First-principles data

GGA-PBEsol predicts that the band of the bend of SiH bonded to three Si (6 modes per cell) at the reacting site before the step SiH2Cl* → SiH* + HCl(g) (at two bonded surface atoms (Si-SiH2Cl and Si-H)) on otherwise H-covered Si(110) (1.3 nm² cell) has an intensity-weighted mean harmonic frequency of 591 cm⁻¹.
HSE06 at r²SCAN's lattice gives a vacancy of N next to interstitial H in β-Si3N4 in P63/m (charge -2, Cs symmetry, local vibrational mode: the only one, mainly a stretch of Si-H) a harm. freq. of 1888 cm⁻¹.
r²SCAN+rVV10 gives the band of the bend of OH bonded to Si (mixed with the Si-O stretch of OH bonded to Si; motion of the slab's own bonds; 2 modes per cell) at the reacting site after the step O-Hf(C5H5)(NMe2)2* → O-HfH(C5H5)(NMe2)* + MeN=CH2 (earlier: HfCp(NMe2)3 binds at O-H and loses NMe2 as HNMe2) on α-cristobalite SiO₂(101) surface with 4.9 single silanol groups per nm² (in-plane cell area of 1.6 nm²) (remark: such values missed their lab check in r2SCAN+rVV10; the product may have lower forms) an intensity-weighted mean harmonic frequency of 996 cm⁻¹ and an ω_harm (D in place of H) of 859 cm⁻¹.
r²SCAN predicts that antisite Si on the C sublattice adjacent to a C-site vacancy in 4H-SiC (4H polytype, charge 0, C1 symmetry, local vibrational mode: the highest of 2, in a phonon gap) (remark: its lab check passed, but had no case like this) has a harm. freq. of 657 cm⁻¹ and a harmonic vibrational frequency with silicon-30 substituted for the defect's silicon-28 atom of 647 cm⁻¹.
rev-vdW-DF2 predicts that the band of the Ga-H stretch of GaH bonded to three N (one mode per cell) at the reacting site before the step H* + H* → H2(g) (at two bonded surface atoms (Ga-H and N-H)) on otherwise clean GaN(10-10) (in-plane cell area of 1.3 nm²) has a harm. freq. of 1929 cm⁻¹.
RPBE at r²SCAN's lattice predicts that N at the O position adjacent to Sr at the Hf position in monoclinic HfO₂ in No. 14 (charge +2, at a 3-fold site of O, C1 symmetry, local vibrational mode: the highest of 2, mainly a stretch of O-N) (remark: its lab check passed, but had no case like this) has a harmonic vibrational frequency (96-site supercell, single k-point) of 1110 cm⁻¹.
RPBE at r²SCAN's lattice predicts that C at the Al position adjacent to an O self-interstitial in corundum (Al₂O₃) (charge -1, C1 symmetry, local vibrational mode: the 3rd highest of 3) (remark: its lab check passed, but had no case like this) has a harm. freq. of 916 cm⁻¹.
rev-vdW-DF2 predicts that the band of the rock of CH3 bonded to N (mixed with the rock of CH3 bonded to C; the 2nd highest in wavenumber of 3 such; 5 modes per cell) at the reacting site after the step N-H* + Hf(NEtMe)4 → N-Hf(NEtMe)3* + HNEtMe on AlN(10-10), with one NH2 on each top Al and one H on each top N (0.9 nm² cell) (remark: the product may have lower forms) has an intensity-weighted mean harmonic frequency of 1105 cm⁻¹.
rev-vdW-DF2 predicts that the band of the B-F stretch of F bonded to B (one mode per cell) at the reacting site before the step F* + BF2* → BF3 (earlier: BF3 dissociates at its bond to F) on bare Ru(0001) (1.0 nm² cell) (remark: such values missed their lab check in r2SCAN+rVV10) has a harm. freq. of 1199 cm⁻¹.
r²SCAN predicts that Si at the Ga position adjacent to Si at the Ga position in InGaZnO₄ in No. 10 (Ga and Zn ordered in rows, charge +2, Ci but nearly C2h symmetry, local vibrational mode: the 5th highest of 8) (remark: its lab check passed, but had no case like this) has a harm. freq. of 846 cm⁻¹ and a harmonic LVM frequency (²⁸Si → ³⁰Si at both defect Si atoms) of 837 cm⁻¹.
ωB97X-D3(BJ) gives gaseous BrF2⁻ (singlet, anion of: bromine difluoride) an ω_harm (mode 1 of 4, numbered by increasing wavenumber) of 227 cm⁻¹, an ω_harm (mode 2 of 4, numbered by increasing wavenumber) of 227 cm⁻¹, an ω_harm (mode 3 of 4, numbered by increasing wavenumber) of 412 cm⁻¹ and an ω_harm (mode 4 of 4, numbered by increasing wavenumber) of 460 cm⁻¹.
ωB97X-D3(BJ) gives gaseous CuCl(CO)⁺ (doublet, cation of: carbonylchlorocopper) an ω_harm (mode 1 of 6, numbered by increasing wavenumber) of 48 cm⁻¹, an ω_harm (mode 2 of 6, numbered by increasing wavenumber) of 290 cm⁻¹, an ω_harm (mode 3 of 6, numbered by increasing wavenumber) of 290 cm⁻¹, an ω_harm (mode 4 of 6, numbered by increasing wavenumber) of 304 cm⁻¹, an ω_harm (mode 5 of 6, numbered by increasing wavenumber) of 359 cm⁻¹ and an ω_harm (mode 6 of 6, numbered by increasing wavenumber) of 2362 cm⁻¹.